1. wurtzite ZnO with In on 8.33% of the cation sites and compensating vacancies on 4.17% of the cation sites, stress-free, one quasi-random Zn42In4O48 cell: LDA (remark: not checked against measurements) c-axis longitudinal acoustic velocity with piezoelectric stiffening 5.81 km s⁻¹
2. wurtzite-phase GaN in which phosphorus occupies 8.33% of the anion positions, σ = 0, Ga48P4N44 supercell: HSE06 (remark: not checked against measurements) c-axis longitudinal acoustic velocity with piezoelectric stiffening 8.00 km s⁻¹
3. wurtzite-phase Zn0.67Mg0.33O in which selenium occupies 4.17% of the anion positions, unstressed, disorder represented by a single Zn32Mg16O46Se2 quasirandom cell: PBEsol (remark: not checked against measurements) c-axis longitudinal acoustic velocity with piezoelectric stiffening 6.49 km s⁻¹
4. cation-deficient wurtzite Zn0.67Mg0.33O with 2.08% of cation sites vacant to compensate Ga on 4.17% of cation sites, unstressed, disorder represented by a single Zn29Mg16Ga2O48 quasirandom cell: PBEsol (remark: not checked against measurements) c-axis longitudinal acoustic velocity with piezoelectric stiffening 6.50 km s⁻¹